Simulation summary

r²SCAN+rVV10 predicts that Si2Bi2Se (R-3m) has a magnetic moment of 0.0 μB/atom.